amorphous InGaZnO4, O atom (bonded to 2 Ga and 1 Zn; 3.20 Å from the defect) at an O vacancy (charge 0; the missing O was bonded to 1 Ga and 2 Zn; nearest metals Zn at 1.8 Å, Zn at 2.4 Å, Ga at 3.5 Å, Zn at 3.6 Å and Zn at 3.6 Å)
functional: r²SCAN
remark: not checked against measurements; a learned potential made the glass; it may ionize in a larger cell; includes a lasting rearrangement of the glass; with the core hole its sign may differ
initial-state O 1s core-level binding energy shift relative to the O average in the defect-free film: -0.04 eV
initial-state ΔBE(O 1s) vs. the same atom without the defect: -0.13 eV